Within DFT (PBEsol), HfZrC2O8 [I-4m2] is found to have a ΔEf of -2.39 eV/atom.

Mo2SSe3 [P3m1] (+2.4% uniaxial strain along [0001]) was studied in DFT (LDA), where its CBM effective mass equals 0.68 mₑ.